HSE06 on r2SCAN geometries gives an O atom (bonded to 3 In; 2.75 Å from the defect) at interstitial H (charge +1; as a hydroxyl; nearest metals In at 2.7 Å, In at 2.7 Å, In at 2.7 Å, In at 2.8 Å and In at 2.9 Å) in amorphous In₂O₃ (remark: such values missed their lab check; a learned potential made the glass) a C_Q(¹⁷O) of 2.49 MHz.
r2SCAN+rVV10 predicts that one Ar atom in amorphous SiO2 (at one cell's lowest site, centred 3.56 Å from the nearest atom of the undisturbed glass, closest contact Ar to O 3.56 Å, at rest) (remark: a learned potential made the glass) has a rigid-host harmonic ω_max of the guest of 30 cm⁻¹.
transition-state theory on rev-vdW-DF2//r2SCAN+rVV10 predicts that the reaction Ru(chd)(CO)3 → Ru(chd)(CO)3* (between the inhibitors; Ru(chd)(CO)3 = tricarbonyl(1,3-cyclohexadiene)ruthenium) at a full inhibitor layer of (dimethylamino)trimethylsilane (bound by SiMe3(NMe2) → SiC5H14N* + ½ H2; 1.9 per nm²) on clean Ru(0001) (in-plane cell area 1.57 nm², pressure of the gas 10 Pa) (remark: not checked against measurements; from a constrained structure, not a true saddle; the inhibitors move aside, over an unknown barrier; the top may be a constrained point on the way into the layer; with estimated vibrations) has a log k (base 10, k in s⁻¹) for the surface reaction from the adsorbed state at 250 °C of 11.1.
HSE06 gives the point defect Cu(Ga) in gallium nitride (charge -1, spin 1/2, about Cs symmetry, nucleus: N with 3 Ga at 1.92 Å and 1 Cu at 1.96 Å, 1.96 Å from the atom with the most spin) a principal component of A(¹⁴N) with the smallest absolute value of 18.9 MHz, a ¹⁴N HFC principal value Aii (second largest in magnitude) of 18.9 MHz, a ¹⁴N HFC tensor principal value of greatest magnitude of 40.2 MHz and a core contribution to A_iso(¹⁴N) of -6.51 MHz.
RPBE on rescaled r2SCAN geometries gives an additional O atom in a-Mo₂C (one simulation box, energy maximum along the lowest-barrier percolating route, surrounded by Mo at 1.94, 1.94 and 2.01 Å, before zero-point correction) (remark: not checked against measurements; for H in metallic glasses such barriers are mostly above the measured ones; a learned potential made the glass) a per-atom permeation barrier with respect to gaseous triplet O₂ of 0.42 eV and an activation barrier for diffusion of 2.48 eV.
harmonic transition-state theory on optB88-vdW//rev-vdW-DF2 predicts that the reaction SiH2Cl2* → SiHCl2* + H* on Si-terminated HfSi(210) (axes b < c < a) (remark: the same calculation in rev-vdW-DF2 missed its lab check on barriers; it probably has a faster way to split) has a log10 k_fwd (s⁻¹) at 200 °C of 11.3, a log10 k_fwd (s⁻¹) at 300 °C of 11.6, a log10 k_fwd (s⁻¹) at 400 °C of 11.8, a log₁₀(k_−1/s⁻¹), reverse step, per site with θ = 1 for each reacting adsorbate, T = 300 °C of 9.5 and a log10 of the reactive sticking probability at 300 °C of 0.0.
r2SCAN ΔSCF on r2SCAN+rVV10 geometries gives a surface N atom (bonded to 2 Si, and to S of the adsorbate; 0.2 Å below the adsorbate-free surface's top heavy atom) beside reacted EtSH (split into C2H5S (on N and Si) and H (on Si)) on pristine β-Si₃N₄(0001) (adsorbate coverage of 0.67 per nm²) (remark: its lab check passed, but had no case like this; the surface is metastable, as it has a lower form; other products may be lower) a N 1s binding energy (referenced to the vacuum level of the adsorbate-free surface, calibrated to one measured line) of 404.28 eV, a N 1s BE shift from the substrate signal of 1.64 eV, a N 1s initial-state shift vs. the substrate line of 1.64 eV and a final-state component of the N 1s CLS (referenced to the substrate line) of 0.00 eV.
r2SCAN molecular dynamics predicts that the Al recoil in aluminum oxide (corundum-type, single 42.8 eV recoil event in a cell of 190 atoms at 0 K, primary knock-on atom bonded to 6 O, launched ~3° off [112̄0] and 29° off the vector to a bonded neighbour, aimed to miss the Al atom 4.8 Å ahead by 0.2 Å) has a number of aluminum vacancies remaining of 1, a number of oxygen vacancies remaining of 0.00, a final count of defect atoms (interstitials + shifted atoms + antisites) of 1, a number of atoms relocated to another lattice site of their own species of 0.00 and a final displacement of the primary knock-on atom of 2.6 angstrom.